| crystal | case | functional | remark | result |
|---|---|---|---|---|
| Si-N bond scission by aqueous H3PO4 in Si(NH2)3-NH2 (a model cluster for Si3N4) | associative attack at 1 molar etchant, with 4 more water molecules included explicitly | ωB97M-V/SMD//B3LYP-D4 | this method missed its lab check; ωB97M-V's Si-N barriers are far below those from measured etch rates | gas-phase electronic energy term in the Gibbs free energy barrier ΔG‡ at 25 °C 52.5 kJ/mol; continuum solvation contribution to the Gibbs energy of activation at 25 °C 9.9 kJ/mol; zero-point correction to the Gibbs free energy barrier at 25 °C -10.1 kJ/mol; finite-temperature enthalpy correction to the Gibbs free energy barrier (without ZPVE) at 25 °C 2.3 kJ/mol; −TΔS‡ at 25 °C -4.9 kJ/mol |
| Si–O bond cleavage in Si(OH)2F-OSi(OH)3 (a cluster model of SiO2) by H2F3⁻ in aqueous solution | associative attack at 1 molar etchant, with 3 more water molecules included explicitly | ωB97M-V/SMD//B3LYP-D4 | this method missed its lab check | gas-phase electronic energy term in the Gibbs free energy barrier ΔG‡ at 25 °C 27.6 kJ/mol; continuum solvation contribution to the Gibbs energy of activation at 25 °C -2.3 kJ/mol; zero-point correction to the Gibbs free energy barrier at 25 °C -0.8 kJ/mol; finite-temperature enthalpy correction to the Gibbs free energy barrier (without ZPVE) at 25 °C 0.4 kJ/mol |